With SCAN, we obtain for Mn3Co (Pm-3m, #221) (remark: doubtful: it includes the strain energy of another functional's geometry) a mixing energy relative to Mn and Co in the Fm-3m structure of 56.96 meV atom⁻¹. With PBEsol, we obtain for MnCo (P4/mmm) (remark: doubtful: the cell and its end members may not have kept one structure) a mixing energy relative to Mn and Co in the Fm-3m structure of -24.36 meV atom⁻¹.